formula; system; functional; remark; log10 of the net turnover frequency in s⁻¹ at 150 °C, neglecting competing reactions; log10 of the net turnover frequency in s⁻¹ at 250 °C, neglecting competing reactions; log10 of the net turnover frequency in s⁻¹ at 350 °C, neglecting competing reactions; log10 of the net turnover frequency in s⁻¹ at 450 °C, neglecting competing reactions
methylated amorphous SiO2 (a model of SiOCH), with 2.8 Si-CH3 and 1.4 OH per nm²; "reaction C4H12NSi* + H2 → C4H13NSi + H* at a full inhibitor layer of bis(dimethylamino)dimethylsilane (bound by SiMe2(NMe2)2 + H* → SiC4H12N* + C2H7N; 0.7 per nm²), 1.45 nm² cell, gas at 10 Pa"; transition-state theory on r²SCAN+rVV10; "this method missed its lab check on layers' densities and losses; one patch of a glass that a learned potential made; the slab may have a lower form"; -28.3; -22.5; -18.5; -15.6